Simulation summary

| crystal | symmetry | method | remark | calculated onset above band gap [eV] | onset of direct absorption at 10 per μm [eV] | direct absorption at 589 nm [per μm] | efficiency of an ideal solar cell 0.5 μm thick by direct absorption [%] |
|---|---|---|---|---|---|---|---|
| Gd5AgS8 | I-4, no. 82 | r2SCAN shifted to the HSE06 gap | - | 0.44 | 3.11 | 0.00 | 5.9 |
| Cd2At3Br | Pmm2, no. 25 | r2SCAN+rVV10 shifted to the HSE06 gap | - | 0.17 | 3.32 | 0.64 | 18.1 |
| Sr2GaWO6 | P21/c, no. 14 | r2SCAN+U shifted to the HSE06 gap | - | 0.34 | 1.91 | 6.5 | 12.0 |
| Ge2SiSe4 | P21/c, no. 14 | r2SCAN+rVV10 shifted to the HSE06 gap | - | 0.23 | 2.59 | 0.086 | 15.4 |
| Cu3NbSe3S | R3m | r2SCAN shifted to the HSE06 gap | - | 0.65 | 3.03 | 0.00 | 4.7 |
| Ca2CdIrO6 | R-3, no. 148 | r2SCAN shifted to the HSE06 gap | - | 0.24 | 2.28 | 0.63 | 18.3 |
| Ba2MnSe3 | Pnma, no. 62 | r2SCAN+rVV10 shifted to the HSE06 gap | - | 0.49 | 3.47 | 0.00 | 4.2 |
| TlCrS2 | P21/m, no. 11 | r2SCAN shifted to the HSE06 gap | - | 0.43 | 2.14 | 8.1 | 21.8 |
| MgMnGeO4 | Imma, no. 74 | r2SCAN+U shifted to the HSE06 gap | - | 1.86 | 5.31 | 0.15 | 5.4 |
| copper cobalt tin selenide (Cu2CoSnSe4) | I-42m, no. 121 | r2SCAN shifted to the HSE06 gap | - | 0.04 | 1.37 | 32 | 30.7 |
| RbAgNpBr6 | P-31c, no. 163 | r2SCAN+rVV10 shifted to the HSE06 gap | - | 0.07 | 3.63 | 0.00 | 10.1 |
| PrCuSe2 | P21/c, no. 14 | r2SCAN shifted to the HSE06 gap | 4f levels left out | 0.05 | 2.43 | 3.9 | 28.1 |
| Pb2NiNpO8 | Cmmm, no. 65 | r2SCAN+U shifted to the HSE06 gap | - | 0.59 | 3.52 | 0.00 | 4.0 |
| Ba2Ge2Te5 | Pna21, no. 33 | r2SCAN+rVV10 shifted to the HSE06 gap | - | 0.24 | 1.89 | 16 | 26.6 |
| HfZr2Se6 | P-3m1, no. 164 | r2SCAN+rVV10 shifted to the HSE06 gap | - | 0.86 | 2.03 | 13 | 11.4 |
| LiInTeSe | Cc, no. 9 | r2SCAN+rVV10 shifted to the HSE06 gap | - | 0.10 | 2.96 | 0.00 | 14.6 |